Simulation summary

* C (Fd-3m), Cu on C's site, charge -2, spin 1/2, about Cs symmetry, nucleus: Cu with 6 C at 1.78 to 2.49 Å, part of the defect and with the most spin: r2SCAN on HSE06 geometries (remark: transition-metal guests' couplings missed their lab check; the orbital term is left out, and may be large) ⁶³Cu anisotropic HFCC T with A∥ = A_iso + 2T 185 MHz
* wurtzite ZnO (P63mc), Cu on Zn's site, charge 0, spin 1/2, about Cs symmetry, nucleus: Cu with 4 O at 1.89 to 2.01 Å, part of the defect and with the most spin: PBEsol on HSE06 geometries (remark: transition-metal guests' couplings missed their lab check; not a gapped ground state in this method; its structure isn't quite that of the measured centre; the orbital term is left out, and may be large) ⁶³Cu anisotropic HFCC T with A∥ = A_iso + 2T 184 MHz